compound	space group	theory	result
BiCeLi2S4	P2/m, monoclinic	r²SCAN	hole mass (along b) 16 m_e
Ag2InSc8	C2/m, monoclinic	r²SCAN	elastic constant (C44) 39.5 GPa; elastic constant (C55) 16.6 GPa; elastic constant (C66) 41.5 GPa; elastic constant (C15) -16.4 GPa; elastic constant (C25) -0.3 GPa; elastic constant (C35) 13.2 GPa